Within LAK, orthorhombic silicon diselenide in Ibam is found to have a median energy of the optical transitions of 6.970 eV.
orthorhombic silver oxide in Imma was studied in r2SCAN, where its median energy of the optical transitions equals 3.411 eV.
Within r2SCAN, orthorhombic zinc silicon nitride in Pna2_1 (shear strain of +1.8% between the [100] and [010] directions) is found to have a median energy of the optical transitions of 9.501 eV, an energy relative to the unstrained cell of 1.412 meV/atom and a shear stress of 2.439 GPa.
Ga2Se3 in Pnma was studied in rev-vdW-DF2, where its median energy of the optical transitions equals 4.464 eV.
Within r2SCAN, orthorhombic Mg2AsN3 in Cmc2_1 (shear strain of +3.38% between the [100] and [001] directions) is found to have a median energy of the optical transitions of 8.489 eV, an energy relative to the unstrained cell of 3.725 meV/atom and a shear stress of 2.927 GPa.
InSnO3 in P-31m was studied in HSE06+BSE, where its median energy of the optical transitions equals 5.467 eV.
zircon-type scandium vanadate in I4_1/amd (uniaxial strain ε = -3.6% along [001]) was studied in TPSS, where its median energy of the optical transitions equals 6.691 eV.
tetragonal Tl2HfBr5I in I4mm was studied in rev-vdW-DF2, where its median energy of the optical transitions equals 5.517 eV and its hole mass (harmonic mean over directions) equals 0.824 m_e.
Within PBEsol, rhombohedral MgB2GeO6 in R-3 is found to have a median energy of the optical transitions of 11.37 eV.
Within PBEsol, rhombohedral CsICl6 in R-3 is found to have a median energy of the optical transitions of 4.356 eV.
Within r2SCAN, Ag2HgSiS4 in Pmn21 (-4.5% biaxial strain in the (001) plane) is found to have a median energy of the optical transitions of 5.503 eV, an energy relative to the unstrained cell of 22.54 meV/atom and a mean in-plane stress, positive in tension of -3.395 GPa.
cubic SiC2N4 in Pn-3m (biaxially strained by +3.6% in the (111) plane) was studied in PBEsol, where its median energy of the optical transitions equals 6.055 eV and its mean in-plane stress, positive in tension equals 2.590 GPa.
orthorhombic ScAl3N4 in Amm2 (C2 atomic arrangement) was studied in revTPSS, where its median energy of the optical transitions equals 7.006 eV.
CuGa4AlTe8 in P-42m (-1.5% uniaxial strain along [001]) was studied in Hartree-Fock, where its median energy of the optical transitions equals 10.14 eV.
triclinic Ag2InAlSSe3 in P1 was studied in r2SCAN, where its median energy of the optical transitions equals 5.367 eV.
O3-NaScO2 in R-3m (+6.75% shear strain between [0001] and [1-100]) was studied in r2SCAN, where its median energy of the optical transitions equals 8.750 eV, its energy relative to the unstrained cell equals 10.03 meV/atom and its shear stress equals 4.252 GPa.
Ag2AsOF5 in Imm2 was studied in MS-PBEl, where its median energy of the optical transitions equals 9.690 eV.
Within HSE06+BSE, tetragonal ZnLuAlSe4 in I-4 (at 1 GPa) is found to have a median energy of the optical transitions of 5.027 eV.
Te2O3F2 in P-1 (+3.6% uniaxial strain along [100]) was studied in r2SCAN+D3(BJ), where its median energy of the optical transitions equals 7.400 eV, its energy relative to the unstrained cell equals 1.332 meV/atom and its uniaxial stress, positive in tension equals 1.032 GPa.
monoclinic Sr4GeSeI2 in P2/m was studied in r2SCAN, where its median energy of the optical transitions equals 3.445 eV.
orthorhombic GaSc2N3 in Imm2 was studied in r2SCAN, where its median energy of the optical transitions equals 6.175 eV.
Within r2SCAN, monoclinic In3Al2PSb4 in C2 is found to have a median energy of the optical transitions of 3.545 eV.
8H-silicon carbide in P6_3mc (shear strain of +5.4% between the [11-20] and [1-100] directions) was studied in r2SCAN+rVV10, where its median energy of the optical transitions equals 7.983 eV.
orthorhombic nitrogen in C222_1 was studied in r2SCAN+D4, where its median energy of the optical transitions equals 12.20 eV.